- SnTaS2Se2, 2D slab, +0.8% biaxial strain in its plane: revPBE average DOS within approximately ±0.2 eV of the Fermi level 0.389 states/eV per atom
- Co2PCl (R3m): DFT (LDA) (remark: doubtful: it relaxed to a cell whose proportions differ from the given one's by over 8%) average DOS within approximately ±0.2 eV of the Fermi level 0.591 states/eV per atom, average electron speed at the Fermi level 2.674 10⁵ m/s, degree of spin polarisation around EF -45.79 %, largest single-site spin moment (m_max) 1.169 Bohr magnetons
- NiPtCoMn (Pmmm), +3% biaxial strain in the (001) plane: vdW-DF2 average DOS within approximately ±0.2 eV of the Fermi level 1.085 states/eV per atom, average electron speed at the Fermi level 2.948 10⁵ m/s, degree of spin polarisation around EF -59.09 %, largest single-site spin moment (m_max) 3.716 Bohr magnetons, strain energy 9.728 meV/atom, average of the two in-plane principal stresses (tension taken as positive) 3.438 GPa
- ReMoO6 (P4/mmm), -1% biaxial strain in the (001) plane: DFT-PBEsol average DOS within approximately ±0.2 eV of the Fermi level 0.148 states/eV per atom
- VN (vanadium nitride) (P63mc): RPBE average DOS within approximately ±0.2 eV of the Fermi level 0.510 states/eV per atom, average electron speed at the Fermi level 2.170 10⁵ m/s
- PtRh2Al3 (Cmmm): PW91 average DOS within approximately ±0.2 eV of the Fermi level 0.264 states/eV per atom
- CuAu2 (P-3m1), +1.5% biaxial strain in the (0001) plane, other dimensions held: PBE+D3(BJ) average DOS within approximately ±0.2 eV of the Fermi level 0.294 states/eV per atom, average electron speed at the Fermi level 11.12 10⁵ m/s, strain energy 7.477 meV/atom, average of the two in-plane principal stresses (tension taken as positive) 4.827 GPa
- CuCo3 (P4/mmm): DFT-PBEsol average DOS within approximately ±0.2 eV of the Fermi level 1.111 states/eV per atom, average electron speed at the Fermi level 2.827 10⁵ m/s, degree of spin polarisation around EF -71.46 %, largest single-site spin moment (m_max) 1.577 Bohr magnetons, unscreened plasma energy averaged over polarisation directions 6.229 eV, Drude ħω_p (ab-plane component) 6.402 eV